The reaction O-H* + SiMe3(NMe2) → O-SiMe3* + HNMe2 (first ligand exchange) on Ge(100)-(2×1), OH + H on every dimer, non-alternating (all OH on the same side of the dimer row) (1.28 nm² cell) was studied in HSE06-D3(BJ)//r2SCAN+rVV10 (remark: r2SCAN+rVV10 missed its lab check on barriers), where its ΔE‡ (from the adsorbed state) equals 0.76 eV, its relative energy of the transition state (zero = separated reactants) equals -0.11 eV, its reverse activation energy from the adsorbed products equals 1.23 eV and its overall reaction barrier, maximum energy rise from any state to a subsequent state, including product desorption equals 0.76 eV.
The etch step (*O)2SiF2 + HF(g) → (*O)SiF3 + *OH (HF breaking the Si-O back bond, with a neighbouring group of the surface as the proton's relay; once the site has reacted with 1 HF) on amorphous SiO2 surface with an OH density of 4.1 nm⁻² (at a site where one Si atom starts bonded to F at 1.57, F at 1.58, O at 1.59, O at 1.61 Å, 1.45 nm² cell) was studied in r2SCAN+rVV10 (remark: this method missed its lab check on barriers; a lower path may exist; one patch of a glass that a learned potential made; one site of one small amorphous model; the surface is metastable, as it has a lower form), where its barrier height measured from the adsorbed state equals 2.00 eV, its apparent activation barrier relative to the separated reactants equals 1.33 eV and its barrier height for the reverse reaction equals 1.82 eV.
Within r2SCAN+rVV10, the reaction SiH4(g) → SiH3* + H* (dissociative adsorption) at two top atoms that surface each other across a trough (bare Si and bare Si) on H-terminated Si(110) except at the reaction site (1.25 nm² cell) (remark: this method missed its lab check on barriers; a barrierless path may exist) is found to have a ΔE‡ (from the adsorbed state) of 0.15 eV, a relative energy of the transition state (zero = separated reactants) of -0.02 eV, a reverse activation barrier Ea(rev) of 2.33 eV and a maximum uphill energy along the reaction pathway, from any state to any later one of 0.15 eV.
Within rev-vdW-DF2//r2SCAN+rVV10, the ligand transfer F* + Al(CH3)3 → CH3* + AlF(CH3)2, which hands CH3 to the added Hf atom (originally bonded to 6 F) on HfF4(100) with one added HfF4 unit (1.52 nm² cell) (remark: r2SCAN+rVV10 missed its lab check on barriers; a lower path may exist) is found to have a barrier height measured from the adsorbed state of 0.51 eV, an apparent activation barrier relative to the separated reactants of -0.67 eV, a reverse activation energy from the adsorbed products of 0.91 eV and an overall activation energy with desorption included, taken as the largest climb from any state to a later one of 1.79 eV.